First-principles data

DFT (LDA) predicts that the (111) surface of TiGaAlGe (P4/nmm) has a γ_surf of 1.20 J/m2.

DFT-r2SCAN gives the (110) surface of AmTe (Fm-3m) a γ_surf of 0.63 J/m2.

DFT-r2SCAN predicts that CoFe2Mn(110) surface (I4/mmm, no. 139) has a γ_surf of 2.54 J/m2.

DFT-r2SCAN predicts that o-Zr3N4(100) surface has a γ_surf of 1.59 J/m2.

DFT-r2SCAN predicts that Zr3Mg2N5(20-3) surface (C2/m, no. 12) has a γ_surf of 1.34 J/m2.

DFT-r2SCAN predicts that the (01-13) surface of TiMo3C4 (P-3m1) has a γ_surf of 2.20 J/m2.

DFT-r2SCAN predicts that Ga2PtLa6(11-20) surface (P-62m, no. 189) has a γ_surf of 0.87 J/m2.

DFT-r2SCAN predicts that In2SrBa2O6(110) surface (C2/c, no. 15) has a γ_surf of 0.84 J/m2.